Within RPBE on r2SCAN geometries, an extra Rh atom in amorphous W4N (relaxed from the largest voids, mean over sites) (remark: the same calculation in r2SCAN missed its lab check; a learned potential made the glass; single hops understate the barrier to diffusion) is found to have a minimum single-hop barrier of 1.82 eV and a transition-state solution energy for the easiest hop, relative to bulk rhodium of 2.21 eV. an isolated pair of neutral Sc and Ru atoms (lowest electronic state found, spin-unrestricted) was studied in scalar-relativistic r2SCAN, where its expectation value of the total spin-squared operator S² at r = 1.2 Å equals 0.75, its expectation value of the total spin-squared operator S² at r = 1.3 Å equals 0.75, its expectation value of the total spin-squared operator S² at r = 1.4 Å equals 0.75, its expectation value of the total spin-squared operator S² at r = 1.5 Å equals 0.75, its expectation value of the total spin-squared operator S² at r = 1.6 Å equals 0.75 and its expectation value of the total spin-squared operator S² at r = 1.8 Å equals 0.76. Within r2SCAN+rVV10, zinc blende AlN with Zn on 4.17% of the cation sites and Si on 4.17% of the cation sites (stress-free, one quasi-random Al44Zn2Si2N48 cell) (remark: not checked against measurements) is found to have a total energy relative to the wurtzite structure of 49.9 meV per formula unit. The reaction CH3* + H* → CH2* + H2(g) (elimination from an adsorbed fragment; the group's H leaves with the other site's H, and its C atom bonds to that site) at an atom of a step's edge and the lower terrace's nearest (Si-CH3 and C-H) on 4H-SiC(000-1) with single-bilayer steps and hydrogen passivation everywhere but the reaction site (in-plane supercell area 2.62 nm²) was studied in ωB97M-V//r2SCAN+rVV10 with a CCSD(T) cluster correction (remark: not checked against measurements), where its ΔE_rxn (separated products) equals 2.64 eV, its ΔEr to the adsorbed product state, prior to desorption equals 2.58 eV and its ΔE_des of the gaseous product equals 0.06 eV.